{"formula": "amorphous InGaZnO4 (cooled at 270 K/ps)", "case": "O atom (bonded to 1 In, 2 Ga and 1 Zn; 2.96 Å from the defect) at interstitial H (charge -1; as H on metal; nearest metals Zn at 1.7 Å, In at 2.0 Å, Zn at 2.1 Å, Ga at 2.7 Å and Ga at 3.4 Å)", "xc": "r²SCAN", "remark": "such values missed their lab check; a learned potential made the glass; usually not the lowest form at this charge", "¹⁷O quadrupole coupling constant (C_Q) [MHz]": -3.29, "quadrupole asymmetry parameter η": 0.69}